- one Cs atom on free-standing pristine monolayer 1H-WSe2: HSE06+rVV10 on r²SCAN+rVV10 geometries (remark: the same calculation in r2SCAN+rVV10 missed its lab check) binding energy (at its deepest site, against the free atom, positive if bound) 1.41 eV, energy relative to the free atom (at the transition state for passing through) 9.64 eV
- one Ag atom on suspended single-layer 1H-MoS2 with two adjacent S2 double vacancies, each an empty column: r²SCAN+rVV10 (remark: this method missed its lab check; a lower state that displaces an atom of the sheet isn't counted) binding energy (at its deepest site, against the free atom, positive if bound) 2.89 eV, energy relative to bulk Ag (at its deepest site) 0.27 eV, energy relative to an adatom on the pristine sheet (at its deepest site) -2.02 eV
- Al2Cu (I4/mcm), interstitial-interstitial F–O complex, θ phase structure, 96-site supercell, 2.94 Å apart, sharing no host neighbours, F beside 2 Al, O beside 4 Al: PBEsol on rescaled r²SCAN geometries (remark: not checked against measurements) binding energy (positive if they attract) 0.288 eV
- one Sn atom on a free-standing pristine PtS2 monolayer with the octahedral 1T structure: RPBE on r²SCAN+rVV10 geometries (remark: the same calculation in r2SCAN+rVV10 missed its lab check; may not be converged) binding energy (at its deepest site, against the free atom, positive if bound) 1.38 eV, energy relative to the free atom (at the transition state for passing through) 1.54 eV
- one Ru atom on a substrate-free 1H-WSe2 single layer with an isolated Se vacancy in the upper atomic plane of Se: RPBE on r²SCAN+rVV10 geometries (remark: the same calculation in r2SCAN+rVV10 missed its lab check) binding energy (at its deepest site, against the free atom, positive if bound) 4.06 eV, energy relative to the free atom (at the transition state for passing through) -0.65 eV, energy relative to an adatom on the pristine sheet (at its deepest site) -2.45 eV, energy relative to an adatom on the pristine sheet (at the transition state for passing through) 0.95 eV
- one Zn atom on a substrate-free 1H-NbS2 single layer with an isolated S vacancy in the upper atomic plane of S: r²SCAN+rVV10 on rev-vdW-DF2 geometries (remark: this method missed its lab check; noisy, as this method makes the sheet falsely magnetic) binding energy (at its deepest site, against the free atom, positive if bound) 1.39 eV, energy relative to the free atom (at the transition state for passing through) 1.30 eV, energy relative to an adatom on the pristine sheet (at its deepest site) -0.16 eV, energy relative to an adatom on the pristine sheet (at the transition state for passing through) 2.54 eV
- one Re atom on a free-standing 1H-MoS2 sheet with an O impurity on one S site of the upper surface: RPBE on r²SCAN+rVV10 geometries (remark: the same calculation in r2SCAN+rVV10 missed its lab check; a second code binds it more weakly) binding energy (at its deepest site, against the free atom, positive if bound) 2.50 eV, energy relative to the free atom (at the transition state for passing through) 0.77 eV
- 1T-PtSe2 monolayer, free-standing, with one top-side Se point vacancy and one Na atom: RPBE on r²SCAN+rVV10 geometries (remark: the same calculation in r2SCAN+rVV10 missed its lab check) binding energy (at its deepest site, against the free atom, positive if bound) 1.97 eV, energy relative to the free atom (at the transition state for passing through) 0.78 eV, energy relative to an adatom on the pristine sheet (at its deepest site) -0.75 eV, energy relative to an adatom on the pristine sheet (at the transition state for passing through) 2.01 eV
- single Pd atom on unsupported pristine single-layer graphene at 6% equibiaxial tensile strain: rev-vdW-DF2 on r²SCAN+rVV10 geometries (remark: the same calculation in r2SCAN+rVV10 missed its lab check) binding energy (at its deepest site, against the free atom, positive if bound) 1.69 eV, energy relative to the free atom (at the transition state for passing through) 3.97 eV
- Na adatom on free-standing 1L 1H-MoS2 with a V_Mo + 3V_S defect complex of adjacent sites, cut from the upper face: RPBE on r²SCAN+rVV10 geometries (remark: the same calculation in r2SCAN+rVV10 missed its lab check) binding energy (at its deepest site, against the free atom, positive if bound) 2.05 eV, energy relative to the free atom (at the transition state for passing through) -0.32 eV, energy relative to an adatom on the pristine sheet (at its deepest site) -1.18 eV, energy relative to an adatom on the pristine sheet (at the transition state for passing through) 0.55 eV
- Ag (Fm-3m), In-Pd complex formed by replacing two Ag atoms with one In and one Pd, 108-site supercell, 5.04 Å apart, on lattice sites 5.03 Å apart, sharing 2 host neighbours: PBEsol on rescaled r²SCAN geometries (remark: the same calculation in r2SCAN missed its lab check on indium's pairs in Cu and Ag; may not be converged with the k-mesh) binding energy (positive if they attract) -0.003 eV
- one Y atom on free-standing monolayer h-BN with a divacancy: RPBE on r²SCAN+rVV10 geometries (remark: the same calculation in r2SCAN+rVV10 missed its lab check) binding energy (at its deepest site, against the free atom, positive if bound) 7.66 eV, energy relative to the free atom (at the transition state for passing through) -5.47 eV, energy relative to an adatom on the pristine sheet (at its deepest site) -7.72 eV, energy relative to an adatom on the pristine sheet (at the transition state for passing through) -5.52 eV
- Cu (Fm-3m), Ru_Cu-H_i pair, 108-site supercell, 3.20 Å apart, sharing 3 host neighbours, H beside 6 Cu: PBEsol on rescaled r²SCAN geometries (remark: not checked against measurements) binding energy (positive if they attract) -0.070 eV
- lone copper (Cu) atom on free-standing pristine monolayer 1H-WSe2, lattice stretched 6% in both in-plane directions: HSE06+rVV10 on r²SCAN+rVV10 geometries (remark: the same calculation in r2SCAN+rVV10 missed its lab check) binding energy (at its deepest site, against the free atom, positive if bound) 1.63 eV, energy relative to the free atom (at the transition state for passing through) -0.78 eV
- Ru (P63/mmc), Ti-C pair (Ti on Ru's site and interstitial C), 96-site supercell, 4.52 Å apart, sharing 1 host neighbour, C beside 6 Ru: r²SCAN (remark: not checked against measurements; may not be converged with the k-mesh) binding energy (positive if they attract) 0.050 eV
- Na atom adsorbed on divacancy-defective free-standing graphene: r²SCAN+rVV10 (remark: this method missed its lab check) binding energy (at its deepest site, against the free atom, positive if bound) 2.03 eV, energy relative to the free atom (at the transition state for passing through) 2.04 eV, energy relative to bulk Na (at its deepest site) -0.89 eV, energy relative to bulk Na (at the transition state for passing through) 3.17 eV, energy relative to an adatom on the pristine sheet (at its deepest site) -1.10 eV, energy relative to an adatom on the pristine sheet (at the transition state for passing through) 2.97 eV
- Pb on free-standing graphene with a quadruple vacancy formed by removing one C and its three nearest neighbours: r²SCAN+rVV10 (remark: this method missed its lab check) binding energy (at its deepest site, against the free atom, positive if bound) 1.98 eV, energy relative to the free atom (at the transition state for passing through) 0.08 eV, energy relative to bulk Pb (at its deepest site) 1.12 eV, energy relative to bulk Pb (at the transition state for passing through) 3.18 eV, energy relative to an adatom on the pristine sheet (at its deepest site) -1.51 eV, energy relative to an adatom on the pristine sheet (at the transition state for passing through) 0.55 eV
- one W atom on free-standing monolayer InSe with one Se vacancy in the upper face: r²SCAN+rVV10 (remark: this method missed its lab check) binding energy (at its deepest site, against the free atom, positive if bound) 5.64 eV, energy relative to bulk W (at its deepest site) 2.72 eV, energy relative to an adatom on the pristine sheet (at its deepest site) -4.42 eV
- one K atom on defect-free freestanding single-layer 1H-MoSe2: RPBE on r²SCAN+rVV10 geometries (remark: the same calculation in r2SCAN+rVV10 missed its lab check) binding energy (at its deepest site, against the free atom, positive if bound) 0.87 eV, energy relative to the free atom (at the transition state for passing through) 7.31 eV
- one Re atom on free-standing pristine monolayer 1T-HfSe2: r²SCAN+rVV10 (remark: this method missed its lab check; may not be converged; a second code binds it more weakly) binding energy (at its deepest site, against the free atom, positive if bound) 3.65 eV, energy relative to the free atom (at the transition state for passing through) -2.34 eV
- one Pb atom on defect-free freestanding single-layer 1H-MoS2: RPBE on r²SCAN+rVV10 geometries (remark: the same calculation in r2SCAN+rVV10 missed its lab check) binding energy (at its deepest site, against the free atom, positive if bound) 0.59 eV, energy relative to the free atom (at the transition state for passing through) 6.82 eV
- one K atom on free-standing monolayer 1H-MoS2 with two neighbouring S vacancies in the upper face: RPBE on r²SCAN+rVV10 geometries (remark: the same calculation in r2SCAN+rVV10 missed its lab check) binding energy (at its deepest site, against the free atom, positive if bound) 2.34 eV, energy relative to the free atom (at the transition state for passing through) 7.23 eV, energy relative to an adatom on the pristine sheet (at its deepest site) -1.12 eV, energy relative to an adatom on the pristine sheet (at the transition state for passing through) 8.45 eV
- one Ir atom on free-standing monolayer 1H-MoS2 with O in place of one S of the upper face: rev-vdW-DF2 on r²SCAN+rVV10 geometries (remark: the same calculation in r2SCAN+rVV10 missed its lab check; a lower state that displaces an atom of the sheet isn't counted) binding energy (at its deepest site, against the free atom, positive if bound) 3.47 eV, energy relative to an adatom on the pristine sheet (at its deepest site) -0.01 eV
- one Cu adatom on free-standing monolayer 1H-MoS2 with a 21.8° pentagon/heptagon tilt grain boundary (Mo-Mo bonded): r²SCAN+rVV10 (remark: this method missed its lab check) binding energy (at its deepest site, against the free atom, positive if bound) 3.89 eV, energy relative to the free atom (at the transition state for passing through) -2.75 eV, energy relative to bulk Cu (at its deepest site) 0.25 eV, energy relative to bulk Cu (at the transition state for passing through) 1.39 eV, energy relative to an adatom on the pristine sheet (at its deepest site) -2.11 eV, energy relative to an adatom on the pristine sheet (at the transition state for passing through) -0.97 eV